Formula  Space group  Case  Functional  Remark  Result
Sn2SiGe3N8  Cm  -  DFT (PBEsol)  -  harmonic mean of the directional hole effective masses 0.825 m0
SnSiO4  P-6m2  -  r2SCAN meta-GGA  doubtful  harmonic mean of the directional hole effective masses 5.118 m0
LiLa4AuO8  Cmmm  +4.5% uniaxial strain along [001]  DFT (PBEsol)  doubtful  harmonic mean of the directional hole effective masses 4.054 m0
Al2GaBAs4  P-42m  (001)-plane biaxial strain: +2.4%  r2SCAN+rVV10  -  harmonic mean of the directional hole effective masses 0.181 m0
SrC2-II  C2/c  -3% strain applied along the [001] axis  DFT (PBE)  doubtful  harmonic mean of the directional hole effective masses 3.613 m0
CdZrO3  R3c  -  DFT (PBEsol)  -  harmonic mean of the directional hole effective masses 2.275 m0; VRH shear modulus G 66.85 GPa; Hill-averaged Young's modulus 177.9 GPa; elastic constant C11 294.8 GPa; elastic constant C12 157.1 GPa
Ba3HfTi2O9  Pmm2  (100)-plane biaxial strain: -1.2%  r2SCAN meta-GGA  doubtful  harmonic mean of the directional hole effective masses 1.308 m0
HfZrSi2O8  I-4m2  -2.4% uniaxial strain along [100]  GLLB-SC  doubtful  harmonic mean of the directional hole effective masses 2.334 m0